Calculated properties

* pristine Ge(100) in the p(2×2) asymmetric-dimer structure, band of the rock of CH3 bonded to N (mixed with the antisymmetric N-C stretch of CH3 bonded to N; the 4th highest in wavenumber of 4 such; one mode per cell) at the reacting site after the step SiMe3(NMe2) → SiMe3* + NMe2*, in-plane cell area of 1.3 nm²: r²SCAN+rVV10 (remark: not checked against measurements; the product may have lower forms) infrared intensity (per cell, field normal to the surface) 0.5 km/mol
* polar orthorhombic (Pca21) HfO2 with Ca on 6.25% of the cation sites and compensating vacancies on 3.12% of the O sites, (111) epitaxial film, biaxial strain of +2%, alloy modelled by one Hf30Ca2O62 SQS, spatially uniform switching where the spacer layers turn polar and the polar layers turn into spacers: LDA (remark: the same calculation in r2SCAN+rVV10 missed its lab check; real films switch at far lower fields) intrinsic coercive field from the path's steepest slope (forward) 7.3 MV/cm, intrinsic coercive field from the path's steepest slope (backward) 4.2 MV/cm
* near-interface Si dangling bond (C3 backbonds) + CH3, SiO2 on polar 4H-SiC, depth 0.8 Å in the 4H-SiC, SiO2 on Si-face (0001), interface 1: r²SCAN (remark: one site in one model; shallow levels aren't counted; a lower structure may be missing; its depth differs with its charge) stable charge across the gap of 4H-SiC 0.00 e
* surface-hydroxylated anatase TiO2(001) (4.7 OH_t/nm²), surface Ti atom (bonded to 4 O, and to 2 N of the adsorbate; 1.4 Å below the adsorbate-free surface's top heavy atom) beside the adsorbed product of the step OH* + N2H4 → NHNH2* + H2O, coverage 0.78 × 10¹⁴ cm⁻²: HSE06 ΔSCF on r²SCAN+rVV10 geometries (remark: the real surface's full reconstruction is left out; its calibration, in a metal, may not carry over; the product may have lower forms; less sure for a transition metal in a compound) core-level Ti 2p3/2 binding energy (from the vacuum level of the adsorbate-free surface, calibrated to one measured line) 462.90 eV